First-principles data

1. reaction Ru(CH3)Cp(CO)2* → Ru(CH2)Cp(CO)2* + H* on Ru(0001) precovered with 10.1 O per nm², periodic surface cell of 1.59 square nanometres: rev-vdW-DF2 (remark: this method missed its lab check on clean surfaces' barriers; the clean surface was searched harder than the layer; it binds differently on the clean surface) change in apparent activation energy relative to the clean surface, both measured from the gas phase 2.79 eV
2. splitting of Mo(CH2CHCH2)3(CH2CHCH)* into Mo(CH2CHCH2)3* and CH2CHCH* on the (110) face of molybdenum with preadsorbed oxygen at 9.1 × 10¹⁴ cm⁻², periodic surface cell of 1.75 square nanometres: r2SCAN+rVV10//rev-vdW-DF2 (remark: the same calculation in rev-vdW-DF2 missed its lab check on clean surfaces' barriers; the clean surface was searched harder than the layer; the clean surface's cell may differ in width; the clean surface's value is doubtful) change in apparent activation energy relative to the clean surface, both measured from the gas phase 2.26 eV